First-principles data

| Formula | Space group | System | Functional | Remark | Result |
|---|---|---|---|---|---|
| LaOAt | - | sheet | r2SCAN | - | electron affinity χ 2.7 eV |
| PdAl3 | P21/m | Cd_Al center (3-fold site), 3.33% Cd-doped | PBEsol | - | length of lattice vector a 3.370 angstrom; lattice constant b 8.125 angstrom; c 4.953 angstrom; mean dopant–neighbour distance over the 3 closest atoms 2.773 angstrom; atomic volume change ΔΩ/Ω_0 1.253 % |
| ZrPt4HgAu3 | Fmm2 | - | r2SCAN | - | heat of formation -0.3 eV per atom |
| Nb3Pd | Pm-3n | neutral H_i center, 32-atom host supercell, Nb-rich regime | r²SCAN+SOC | doubtful: it includes the strain energy of another functional's geometry | defect formation energy -0.1 eV |